{"formula": "TaWMo2Ge4Si4", "sg": "Imm2", "xc": "r2SCAN+SOC", "remark": "doubtful: it includes the strain energy of another functional's geometry", "mixing energy relative to WMoGe2Si2 and TaMoGe2Si2 in the Amm2 structure [meV atom⁻¹]": 3.298}